DFT results

Compound; Space group; Functional; Result
DyMgIn; P-62m; r2SCAN; "average volume of dysprosium atoms by Bader partitioning 20.9 Å^3; average volume of magnesium atoms by Bader partitioning 8.4 Å^3; average volume of indium atoms by Bader partitioning 46.3 Å^3"
BaLa2Te4; Pnma; r2SCAN+rVV10; "average volume of barium atoms by Bader partitioning 28.9 Å^3; average volume of lanthanum atoms by Bader partitioning 23.9 Å^3; average volume of tellurium atoms by Bader partitioning 46.5 Å^3"
FeCrV4O12; C2; r2SCAN+U; "average volume of iron atoms by Bader partitioning 8.2 Å^3; average volume of chromium atoms by Bader partitioning 7.5 Å^3; average volume of vanadium atoms by Bader partitioning 7.7 Å^3; average volume of oxygen atoms by Bader partitioning 15.4 Å^3"
C12H24Br2CaN6O7; C2; r2SCAN+rVV10; "average volume of calcium atoms by Bader partitioning 12.4 Å^3; average volume of carbon atoms by Bader partitioning 8.0 Å^3; average volume of oxygen atoms by Bader partitioning 18.7 Å^3; average volume of nitrogen atoms by Bader partitioning 14.3 Å^3; average volume of hydrogen atoms by Bader partitioning 4.1 Å^3; average volume of bromine atoms by Bader partitioning 41.1 Å^3"